Within r2SCAN, tetragonal magnesium fluoride in P4$_2$/mnm (rutile structure, uniaxial tensile stress along [100]) is found to have a strain perpendicular to both the pulling direction and [010] at 1% axial extension of -0.1 %, a strain perpendicular to both the pulling direction and [010] at 2.5% axial extension of -0.3 %, a strain perpendicular to both the pulling direction and [010] at 5% axial extension of -0.6 %, a strain perpendicular to both the pulling direction and [010] at 7.5% axial extension of -0.9 %, a strain perpendicular to both the pulling direction and [010] at 10% axial extension of -1.2 % and a strain perpendicular to both the pulling direction and [010] at 12.5% axial extension of -1.4 %.
Within optB88-vdW//rev-vdW-DF2, the reaction H2* → 2 H* on Si-terminated tetragonal WSi2(112) precovered with 4.8 CH per nm² (1.24 nm² cell) (remark: not checked against measurements; the surface itself rearranges) is found to have a reaction energy at infinite separation of the adsorbed species of -1.32 eV.
an O vacancy with added 2 H near the interface of Si4O5N2 on Si(001) (0.6 Å into the Si from interface 2) was studied in r2SCAN (remark: one site in one model; this method missed its lab check), where its relaxed Si-H bond length, charge 0 equals 1.471 Å, its harmonic Si-H stretch wavenumber, charge state 0 equals 2280 cm⁻¹, its anharmonic Si-H stretch wavenumber, charge state 0 equals 2217 cm⁻¹, its harmonic Si–²H stretching frequency, charge state 0 equals 1641 cm⁻¹ and its anharmonic Si-D stretch wavenumber at charge state 0 equals 1607 cm⁻¹.
The reaction Ta-N + HBr → Ta-Br + H-N of one molecule with one Ta-N bond in Ta$_3$N$_5$ in the amorphous state (lowest value found among bonds of this type) was studied in rev-vdW-DF2 on r2SCAN+rVV10 geometries (remark: the same calculation in r2SCAN+rVV10 missed its lab check on reaction energies; a learned potential made the glass; the search is unsure in glasses with a metal; the attacked bond doesn't fully break), where its ΔE$_r$ with respect to the isolated gas molecule and the empty glass host (exothermic if < 0) equals -0.65 eV.
Within optB86b-vdW on r2SCAN geometries, Ta dissolved in orthorhombic zirconium disilicide in Cmcm (chemical potentials bounded by the elemental phases or spontaneous vacancy formation, competing compounds not considered) (remark: the same calculation in r2SCAN missed its lab check) is found to have an activation energy for Zr-vacancy-mediated diffusion at equilibrium under Zr-rich conditions, referenced to the most stable site of 9.08 eV and an equilibrium activation energy for diffusion by the Zr vacancy mechanism, relative to its most stable site (Si-rich limit) of 6.43 eV.
a Ga vacancy near the interface of SiO2 on the polar faces of GaN (0.6 Å into the GaN from interface 1, the Ga face, (0001), of GaN against SiO2, at a site bonded to 3 N + 1 O, Fermi level at the VBM of GaN, against α-Ga) was studied in r2SCAN (remark: one site in one model; includes a wider rearrangement of the stack; not converged with the cell's size; not checked against measurements), where its formation energy of the +3 charge state equals 2.90 eV.
Within PBE0-D3(BJ)/SMD//B3LYP-D4, H$_2$PO$_4$⁻-mediated Si–O bond scission in the SiO$_2$ model cluster Si(OSiH$_3$)(OH)$_2$-OH in water (with 3 extra explicit water molecules and 1 M etchant, via an associative route) (remark: this method missed its lab check; the change with temperature is unreliable) is found to have a base-10 logarithm of the per-bond Eyring rate in s⁻¹ at 80 °C and an etchant concentration of 1 mol L⁻¹ of 3.9 and a base-10 logarithm of the per-bond Eyring rate in s⁻¹ at 160 °C and an etchant concentration of 1 mol L⁻¹ of 3.7.
An In atom (neighbours O at 2.15, 2.16, 2.18, 2.26, 2.28 and 2.31 Å; nearest metal In at 3.14 Å; 2.4 Å from the defect) at an O vacancy with one H 4.2 Å away (charge 0; as H on metal; the missing O was bonded to 1 In and 2 Ga; the metals nearest to the vacant site are In at 1.9 Å, Zn at 2.0 Å, In at 2.4 Å, In at 2.5 Å and Ga at 3.4 Å) in amorphous 4:1:1 indium-gallium-zinc oxide was studied in LAK on r2SCAN geometries (remark: a learned potential made the glass; the structure isn't a minimum in HSE06; this form is never the stable one in HSE06), where its s-orbital spin population in the atom's PAW sphere equals -0.002 electrons, its p-electron spin moment of the atom within its PAW sphere equals -0.002 electrons and its d-projected spin population within the atomic PAW sphere equals 0.001 electrons.
Within r2SCAN+rVV10, antipolar orthorhombic (Pbca) HfO2 with La on 6.25% of the cation sites and H on 3.12% of the anion sites (stress-free, one quasi-random Hf30La2O62H2 cell) is found to have a mean net Bader charge of La of 2.12 e, a mean net Bader charge of Hf of 2.72 e, a mean net Bader charge of O of -1.36 e and a mean net Bader charge of H of -0.63 e.
Within HSE06 ΔSCF on r2SCAN+rVV10 geometries, a surface Hf atom (bonded to 3 O and 3 F, and to P of the adsorbate; 2.7 Å below the adsorbate-free surface's top heavy atom) beside intact adsorbed PH3 on HfO$_2$ (amorphous, 6.7 surface F per nm²) (areal coverage of 0.84 per square nanometer) (remark: its lab check passed, but had no case like this; one small patch, and a learned potential made the glass; the surface is metastable, as it has a lower form; a bond of the surface opens; less sure for a transition metal in a compound) is found to have a Hf 4f7/2 core-level shift with respect to the substrate line of 0.61 eV.
Within r2SCAN, the ($\mathrm{O_{C}}$ + $\mathrm{Be_{C}}$) complex in cubic carbon in Fd$\bar{3}$m (N↑ − N↓ equivalent to 1 μB at q = +1 and 0 μB at q = 0) (remark: this method missed its lab check) is found to have a (0/+) CTL above the VBM of 0.09 eV and a (0/+) CTL below the CBM of 4.27 eV.
Within r2SCAN ΔSCF, the metal atom (of those within 4 Å) whose 1s level changes most at interstitial H (charge +1) in low-density amorphous InGaZnO$_4$ (4.75 g/cm³) (remark: not checked against measurements; a learned potential made the glass; without the cell's charged background, about 0.2 eV higher per unit of positive charge; some sites aren't minima in HSE06; some sites include a lasting rearrangement of the glass) is found to have an avg. ΔBE(Zn 2p) (12 Zn sites, vs. mean Zn BE of the defect-free film) of 0.38 eV, a ΔE$_B$(Zn 2p) relative to the Zn average in the defect-free film (minimum of 12 Zn sites) of -0.20 eV, a Zn 2p chemical shift with respect to the average Zn 2p binding energy in the defect-free film, highest of 12 sites where that atom is zinc of 0.91 eV and an average Zn 2p binding energy shift of the 5 Zn atoms coordinated by 3 O, with respect to the Zn average in the defect-free film of 0.61 eV.
Y- and H-doped o-ZrO$_2$ (Pca2₁), Y on 3.12% of cation sites and H on 1.56% of anion sites (cell relaxed to zero stress, single Zr$_{31}$YO$_{63}$H SQS, lowest-energy polarization inversion path found with no imposed uniformity, 32 f.u.) was studied in r2SCAN+rVV10, where its average volume per cation in the transition-state structure equals 34.07 Å^3 and its calculated energy gap (at the transition state) equals 4.62 eV.
TaCp2N adsorbed on N-terminated ε-TaN(10-11) was studied in rev-vdW-DF2 (remark: an adsorbate's ring lies on the surface, and has nearly left its metal), where its Bader net charge Q$_{ads}$ equals -1.34 e, its change in work function due to adsorption of one adsorbate per 1.96 nm² equals -0.52 eV and its highest harmonic vibrational frequency of the adsorbate equals 3149 cm⁻¹.
Within r2SCAN, an O atom (bonded to 1 Ga and 2 Zn; 2.95 Å from the defect) at an O vacancy (charge 0; the missing O was bonded to 1 Ga and 3 Zn; nearest metals Ga at 1.6 Å, Zn at 1.7 Å, Zn at 2.6 Å, Zn at 2.8 Å and Ga at 3.2 Å) in amorphous Ga-Zn oxide (Ga:Zn = 1:5) (remark: such values missed their lab check; a learned potential made the glass) is found to have a ¹⁷O quadrupolar coupling constant C_Q of 4.59 MHz and an EFG asymmetry parameter η of 0.46.
Within HSE06+D3(BJ), a near-interface hydrogen interstitial in a-SiO$_2$/ML-MoS$_2$ (0.4 Å deep on the ML MoS$_2$ side of interface 2, +1 charge state bonded to 1 O, -1 charge state bonded to 1 S) (remark: one site in one model; a metastable level; includes a wider rearrangement of the stack; this method missed its lab check; includes rebonding) is found to have an optical (0 → +1) transition level above the monolayer MoS$_2$ VBM of 0.71 eV, an energy gained by relaxing the defect in charge state +1 from the geometry of charge state 0 of 1.22 eV and a mass-weighted displacement ΔQ between charge states +1 and 0 of 5.2 amu^½ Å.
Within transition-state theory on r2SCAN+rVV10, the reaction B(C2H5)3(g) → B(C2H5)2* + C2H5* (dissociative adsorption; B(C2H5)2 goes to the N atom and C2H5 to the Ga atom) at two top atoms that face each other across a trough (bare Ga and bare N) on clean GaN(10-10) (1.32 nm² cell) (remark: this method missed its lab check on barriers) is found to have a log10 k (s⁻¹) for barrier crossing from the adsorbed state, 700 °C of 10.4, a log10 k (s⁻¹) for barrier crossing from the adsorbed state, 900 °C of 10.9 and a log10 k (s⁻¹) for barrier crossing from the adsorbed state, 1100 °C of 11.2.
Within DD-RSH-CAM, Ce incorporated on the Ge sublattice in zinc-blende GeSi in F-43m, no. 216 (remark: a charge may not be stable; not converged with the cell's size; not checked against measurements) is found to have an emission bandwidth at 300 K for electron capture by a center of charge 0 of 0.26 eV.
a cluster of 6 zinc atoms on an octahedrally coordinated (1T) HfS$_2$ monolayer (lowest-energy structure found, unreacted with the surface) was studied in rev-vdW-DF2 (remark: the same calculation in r2SCAN+rVV10 missed its lab check; a larger cell may hold a lower, longer shape), where its cluster binding energy per atom vs. separated adatoms on the surface (positive = bound) equals 0.38 eV, its detachment energy of one atom to an isolated adatom equals 0.59 eV, its E$_f$/atom, referenced to the bulk metal equals 0.56 eV, its per-atom atomization energy of the supported cluster, to free atoms and the bare surface equals 0.54 eV, its energy cost of dividing into two surface-bound clusters with 4 and 2 atoms equals 0.89 eV and its energy cost of dividing into two surface-bound clusters with 3 and 3 atoms equals 0.68 eV.
Within HSE06, the point defect $\mathrm{Pd_{Sc}}$ in monoclinic ordered Sc$_{0.125}$Al$_{0.875}$N in Cm (ordered compound, μ$_i$ set to the pure elements) (remark: a hybrid suits this metal reservoir poorly; not checked against measurements) is found to have a formation energy E$_f$ of the defect with charge -2 for a Fermi level at the top of the valence band of 13.54 eV and a formation energy E$_f$ of the defect with charge -3 for a Fermi level at the top of the valence band of 17.97 eV.
the adsorbate cyclo[CH(CH$_2$CH$_3$)CH$_2$CH$_2$CH$_2$CH$_2$] on a RuAl(110) slab with Al and Ru both in the terminating layer was studied in rev-vdW-DF2, where its ΔE$_{ZPE}$ upon adsorption equals -0.09 eV, its Bader net charge Q$_{ads}$ equals -0.01 e, its change in work function due to adsorption of one adsorbate per 1.01 nm² equals -0.79 eV and its highest harmonic vibrational frequency of the adsorbate equals 3025 cm⁻¹.
Within r2SCAN ΔSCF on r2SCAN+rVV10 geometries, an S atom (bonded to H and C, and to Al of the surface; accepting an H bond from O, donating an H bond to O) of intact adsorbed EtSH on hydroxyl-terminated alpha-Al$_2$O$_3$(1$\bar{1}$02) with 4.1 terminal and 4.1 bridging OH groups per square nanometer (areal coverage of 0.82 per square nanometer) (remark: not checked against measurements; at best metastable, as a reacted form is lower) is found to have a S 2p3/2 core-level shift relative to S bonded to H and C in gas-phase ethanethiol of -1.37 eV, an initial-state part of the S 2p3/2 shift (relative to S bonded to H and C in gaseous EtSH) of 0.16 eV and a final-state (screening) part of the S 2p3/2 shift (relative to S bonded to H and C in gaseous EtSH) of -1.53 eV.
Within ωB97M-V/SMD//B3LYP-D4, the fourth transition state in the aqueous cleavage of the Si-Ge bond of SiF$_3$-Ge(SiH$_3$)$_3$ (a cluster model of SiGe) by F⁻ (3 further explicit waters, etchant at 1 mol/L, associative path; at this point: H transfer) is found to have an IAO charge on the central Si atom of 2.07 e and an intrinsic atomic orbital (IAO) charge of the departing germanium of -0.59 e.
Within PBEsol on r2SCAN geometries, amorphous Ta$_{75}$Si$_{25}$ with one Ta atom replaced by Nb (averaged over sites) (remark: not checked against measurements; a learned potential made the glass; sites were chosen for an easy hop of the host's atom) is found to have an energy gained on bringing a Ta vacancy from far away to a neighbouring site of 0.04 eV, an energy barrier for hopping into an adjacent Ta vacancy of 0.46 eV and a Q − Q$_{self}$ for the vacancy hop, with Ta as the self-diffusing atom (barrier difference less binding) of -0.12 eV.
O at an interstitial site near the interface between HfO$_2$/SiO$_2$ and strained Si$_{0.5}$Ge$_{0.5}$(001) (in-plane lattice parameter of Si) (d = 0.8 Å from interface 1 (upper Si$_{0.5}$Ge$_{0.5}$(001)/a-SiO$_2$ interface) into amorphous SiO$_2$, q = 0: 2 Si neighbours, q = -2: 2 Si neighbours) was studied in r2SCAN (remark: one site in one model; shallow levels aren't counted; its rebonding leaves an atom further out short of a bond), where its q(E$_F$ = E$_{VBM}$), Si$_{0.5}$Ge$_{0.5}$ equals 0.00 e and its stable defect charge state at E$_F$ = E$_C$ of Si$_{0.5}$Ge$_{0.5}$ equals -1 e.
Within HSE06 on r2SCAN geometries, S-substituted BAs (F-43m, 1.56% S occupancy on the As site, 5.7×10²⁰ cm⁻³) (periodically repeated neutral dopants, lattice constants fixed at the undoped r2SCAN values, no SOC) (remark: not checked against measurements) is found to have a Fermi energy referenced to the CBM (RBA, dopant-free host, same electron density) of 0.205 eV and an electronic density of states at E$_F$ from the undoped band structure, rigidly filled with the same number of conduction electrons of 4.5e+21 per eV per cm³.
the gas-phase protolysis Ru(Me-amd)2(CO)2 + CH3OH → Ru(Me-amd)(CH3O)(CO)2 + HMe-amd (HMe-amd: N,N'-dimethylacetamidine, Me-amd: N,N'-dimethylacetamidinate) was studied in transition-state theory with Eckart tunneling on ωB97M-V//ωB97X-D3(BJ) (remark: this method missed its lab check on rates), where its log10 of the high-pressure-limit rate constant (cm³ molecule⁻¹ s⁻¹) at 100 °C equals -23.9, its log10 of the high-pressure-limit rate constant (cm³ molecule⁻¹ s⁻¹) at 200 °C equals -20.3, its log10 of the high-pressure-limit rate constant (cm³ molecule⁻¹ s⁻¹) at 300 °C equals -18.4 and its log10 of the high-pressure-limit rate constant (cm³ molecule⁻¹ s⁻¹) at 400 °C equals -17.7.
Within r2SCAN+rVV10, (0001)-oriented wurtzite Ga$_{0.67}$Sc$_{0.33}$N between short-circuited nitrogen-terminated HfN(111) electrodes (8 cation monolayers, zigzag-chain minority-cation order, rs-HfN epitaxially strained to the film, abrupt interfaces, single-domain state, values for the interface that P points away from) (remark: not checked against measurements; an electrode reconstructed) is found to have an interfacial separation (outermost film cations to first electrode plane) of 3.33 Å, an intralayer buckling of the electrode's 1st layer of 0.21 Å, a net Bader charge on the half of the electrode adjacent to the interface of 3.43 e/nm², a mean Bader charge q$_{Bader}$ of the film's outermost N of -1.70 e and a largest outward offset of the film's N from its terminal cation layer of 0.73 Å.
Within rev-vdW-DF2, the reaction Ni(tmeda)Cl* → NiCl* + tmeda* on Ni(111) (tmeda: tetramethylethylenediamine) (remark: this method puts whole depositions too far uphill) is found to have a reaction energy at infinite separation of the adsorbed species of 0.78 eV.
Within r2SCAN + transition-state theory with a kT/h prefactor, a Si dangling bond (backed by two Si and one O) near the interface of HfSiO4 on Si(001) (0.7 Å into the Si from interface 1, the upper (001) face of Si against HfSiO4, total charge +1, reaction: Si-H + H on an anion → bare Si + H2) (remark: one path at one site in one model; the reactants have a lower arrangement; the same calculation in HSE06 missed its lab check) is found to have a lg(k$_f$/s⁻¹), ZPE-corrected, at 125 °C of 7.3 and a lg(k$_f$/s⁻¹), ZPE-corrected, at 400 °C of 9.9.
Within r2SCAN+rVV10, the reaction W(CO)6 → W(CO)5* + CO* (dissociative adsorption) on bare W(110) (1.13 nm² cell) (remark: not checked against measurements) is found to have a reaction energy ΔE, separated reactants → product, at the most favorable site found of -6.31 eV.
Within rev-vdW-DF2//r2SCAN+rVV10, the reaction SiH3(NiPr2) → SiH3* + NiPr2* (dissociative adsorption) on bare wurtzite ZnO(10-10) (1.34 nm² cell) (remark: not checked against measurements; charge probably enters the slab's conduction band, so it's sensitive to the k-mesh and method) is found to have a reaction energy ΔE, separated reactants → product, at the most favorable site found of -1.12 eV.